compound & symmetry & theory & remark & energy of mixing from Mn and Co in the Fm-3m structure [meV/atom] \\
\hline
MnCo & P4/mmm & MEAM (force field) & doubtful: the cell and its end members may not have kept one structure & -95.20 \\